Formula  Case  Theory  Remark  Result
In-Ga-Zn oxide (amorphous, 2:1:3 metal atomic ratio)  Zn atom (bonded to 4 O; 2.48 Å from the defect) at interstitial H (charge -1; as a hydroxyl; nearest metals Zn at 2.5 Å, Zn at 2.6 Å, In at 2.8 Å, Ga at 3.0 Å and In at 3.2 Å)  HSE06 on r2SCAN geometries  such values missed their lab check; a learned potential made the glass; it may ionize in a larger cell; metals trap two of the electrons, and in HSE06 such forms are almost never as stable as charge +1; includes a lasting rearrangement of the glass  quadrupole coupling C_Q of ⁶⁷Zn 24.0 MHz
amorphous In-Zn oxide (In:Zn = 1:5)  Zn atom (bonded to 4 O at 1.91 to 2.05 Å), defect-free, quenched sample 5  HSE06 on r2SCAN geometries  such values missed their lab check; a learned potential made the glass  quadrupole coupling C_Q of ⁶⁷Zn 29.0 MHz
In-Ga-Zn oxide (amorphous, 1:3:6 metal atomic ratio)  Zn atom (bonded to 4 O; 2.62 Å from the defect) at an O vacancy holding one H (charge -1; as H on metal; the missing O was bonded to 1 Ga and 3 Zn; nearest metals Zn at 1.5 Å, Ga at 1.7 Å, Zn at 2.0 Å, Zn at 2.3 Å and Ga at 3.5 Å)  DFT-r2SCAN  such values missed their lab check; a learned potential made the glass; metals trap two of the electrons, and in HSE06 such forms are almost never as stable as charge +1  quadrupole coupling C_Q of ⁶⁷Zn 21.7 MHz; field-gradient asymmetry η 0.55
amorphous oxide of In and Zn in the atomic ratio 2:1  Zn atom (bonded to 4 O; 2.64 Å from the defect) at an O vacancy holding two H (charge 0; as two H on metals; the missing O was bonded to 1 In and 2 Zn; nearest metals Zn at 2.0 Å, In at 2.1 Å, Zn at 2.3 Å, In at 3.4 Å and In at 3.4 Å)  LAK on r2SCAN geometries  such values missed their lab check; a learned potential made the glass  quadrupole coupling C_Q of ⁶⁷Zn 31.8 MHz
amorphous oxide of In and Zn in the atomic ratio 1:3  Zn atom (bonded to 4 O and 1 H; to 4 O without the defect; 1.87 Å from the defect) at an O vacancy holding one H (charge -1; as H on metal; the missing O was bonded to 2 In and 1 Zn; nearest metals Zn at 1.9 Å, In at 2.1 Å, In at 2.2 Å, Zn at 2.6 Å and Zn at 2.9 Å)  LAK on r2SCAN geometries  such values missed their lab check; a learned potential made the glass; it may ionize in a larger cell; metals trap two of the electrons, and in HSE06 such forms are almost never as stable as charge +1  quadrupole coupling C_Q of ⁶⁷Zn -18.1 MHz
In-Ga-Zn oxide (amorphous, 1:3:2 metal atomic ratio)  Zn atom (bonded to 4 O; 3.26 Å from the defect) at an O vacancy (charge +2; the missing O was bonded to 1 In and 2 Ga; nearest metals Ga at 2.4 Å, In at 2.5 Å, Ga at 2.5 Å, Zn at 2.9 Å and Zn at 3.3 Å)  LAK on r2SCAN geometries  such values missed their lab check; a learned potential made the glass  quadrupole coupling C_Q of ⁶⁷Zn 19.7 MHz
amorphous Ga-Zn oxide (Ga:Zn = 1:5)  Zn atom (bonded to 4 O; 2.31 Å from the defect) at an O vacancy holding two H (charge +2; as one H on metal and a hydroxyl; the missing O was bonded to 4 Zn; nearest metals Zn at 1.9 Å, Zn at 2.0 Å, Zn at 2.4 Å, Zn at 2.7 Å and Zn at 3.5 Å)  DFT-r2SCAN  such values missed their lab check; a learned potential made the glass  quadrupole coupling C_Q of ⁶⁷Zn 15.1 MHz; field-gradient asymmetry η 0.53
amorphous oxide of Ga and Zn in the atomic ratio 2:1  Zn atom (bonded to 4 O; 3.43 Å from the defect) at an O vacancy holding one H (charge -1; as H on metal; the missing O was bonded to 3 Ga; nearest metals Ga at 1.7 Å, Ga at 1.8 Å, Ga at 2.2 Å, Zn at 2.9 Å and Ga at 3.1 Å)  DFT-r2SCAN  such values missed their lab check; a learned potential made the glass; metals trap two of the electrons  quadrupole coupling C_Q of ⁶⁷Zn 22.7 MHz; field-gradient asymmetry η 0.31
amorphous oxide of Ga and Zn in the atomic ratio 1:2  Zn atom (bonded to 3 O; to 4 O without the defect; 1.85 Å from the defect) at an O vacancy with one H 3.9 Å away (charge -1; as H on metal; the missing O was bonded to 1 Ga and 3 Zn; the metals nearest to the vacant site are Zn at 1.5 Å, Zn at 1.6 Å, Zn at 1.8 Å, Zn at 2.0 Å and Zn at 3.3 Å)  DFT-r2SCAN  such values missed their lab check; a learned potential made the glass; metals trap two of the electrons, and in HSE06 such forms are almost never as stable as charge +1; the sign means little, as η is near 1  quadrupole coupling C_Q of ⁶⁷Zn -19.9 MHz; field-gradient asymmetry η 0.90
In-Ga-Zn oxide (amorphous, 1:1:2 metal atomic ratio)  Zn atom (bonded to 4 O at 1.91 to 2.13 Å), non-defective cell, melt-quench realization 8  HSE06 on r2SCAN geometries  such values missed their lab check; a learned potential made the glass  quadrupole coupling C_Q of ⁶⁷Zn 25.6 MHz
InGaZnO4 (amorphous, low density, 5.24 g/cm³)  Zn atom (neighbours O at 1.88, 1.89 and 1.93 Å; nearest metal Ga at 3.07 Å; 2.64 Å from the defect) at an O vacancy (charge +2; the missing O was bonded to 1 In, 1 Ga and 1 Zn; nearest metals Ga at 2.4 Å, In at 2.5 Å, Zn at 2.6 Å, Ga at 2.8 Å and Zn at 3.3 Å)  HSE06 on r2SCAN geometries  such values missed their lab check; a learned potential made the glass  quadrupole coupling C_Q of ⁶⁷Zn 56.0 MHz; field-gradient asymmetry η 0.15
amorphous In-Zn oxide (In:Zn = 1:2)  Zn atom (bonded to 4 O; 3.51 Å from the defect) at an O vacancy (charge +2; the missing O was bonded to 1 In and 3 Zn; nearest metals Zn at 2.5 Å, In at 2.8 Å, Zn at 2.9 Å, Zn at 3.0 Å and Zn at 3.1 Å)  LAK on r2SCAN geometries  such values missed their lab check; a learned potential made the glass  quadrupole coupling C_Q of ⁶⁷Zn 10.9 MHz